First-principles data

compound & system & functional & remark & result \\
\hline
(101)-oriented α-cristobalite SiO$_2$ with a single-silanol surface concentration of 4.9 × 10¹⁴ cm⁻² & C atom (in C3H7AlO; bonded to H, O and 2 C) of the adsorbed product of the step O-AlMe(OiPr)* + H → O-Al(OiPr)* + CH4 (earlier: AlMe2(OiPr) monomer binds at O-H and loses Me as CH4), surface coverage 0.61 nm⁻² & HSE06 ΔSCF on r2SCAN+rVV10 geometries & not checked against measurements; the product may have lower forms & C 1s core-level shift (CLS) referenced to the C atom with H, O and 2 C neighbors in gas-phase Al(CH3)2(OiPr) -0.13 eV \\
bare Mo(110) & C atom (in C4H12NSi; bonded to 3 H and N; one of 2 alike) of reacted SiMe3(NMe2) (split into C4H12NSi (on Mo) and CH3 (on Mo)), coverage 0.89 per nm² & r2SCAN ΔSCF on r2SCAN+rVV10 geometries & not checked against measurements; other products may be lower & C 1s core-electron binding energy shift (ΔCEBE) from C with 3 H and one N as bonded neighbours in an isolated DMATMS molecule, adsorbate-free work function added -0.88 eV; initial-state term of the carbon 1s core-level shift (CLS) after adding the adsorbate-free surface's work function, taking carbon bonded to 3 H and N in an isolated (CH₃)₃SiN(CH₃)₂ molecule as zero 1.60 eV; C 1s final-state shift relative to C bonded to 3 H and N in gas-phase DMATMS (vacuum-referenced by adding the adsorbate-free surface's work function) -2.48 eV \\